formula	space group	method	remark	elastic Debye temperature θ_D [K]
InN3Sc2	No. 10	DFT-r2SCAN	-	701.2
Ba2O4Pt	No. 65	DFT-PBEsol	-	283.7
PtSiTi	No. 189	DFT-PBEsol	-	426.1
LaPdSn	No. 194	DFT-r2SCAN	-	208.6
Pt2RhSc	No. 123	optB88-vdW	-	352.6
AgCuAl2S2Te2	C2	DFT-PBEsol	-	250.8
Ag3Au2	No. 12	DFT-PBEsol	-	207.8
CHf3N3Ta	No. 47	DFT-HSE06	-	526.0
GaIn2P2Sb	No. 156	DFT-HSE06	-	276.7
ScHfSbO6	P312	DFT-PBEsol	-	505.1
Cu4ZnAl	C2/m	DFT-r2SCAN	doubtful: it relaxed to a cell whose proportions differ from the given one's by over 8%	338.3
Br6In2KLa	No. 146	DFT-HSE06	-	90.91
Mg2SSe4Zn3	No. 160	DFT-PBEsol	-	262.2
CsF3O3Rb2W	No. 146	DFT-PBEsol	-	203.7
AgAl3P2Te2	No. 115	DFT-PBEsol	-	279.9
In2BP3	I-4m2	DFT-PBEsol	-	362.1
CPbSn2	No. 122	DFT-PBEsol	-	217.5
Ni2AgAl3	Cmmm	DFT-HSE06	-	428.0
Al3InZn	No. 8	DFT-PBEsol	-	237.2
Ni2W	No. 191	DFT-PBEsol	-	412.9
PbSc2RuO6	R3	DFT-PBEsol	-	404.6
AlGa2N4Sc	No. 65	DFT-PBEsol	-	793.2
SrB2Te4	Cccm	DFT-PBEsol	-	204.3
PtInSn	F-43m	DFT-PBEsol	-	209.4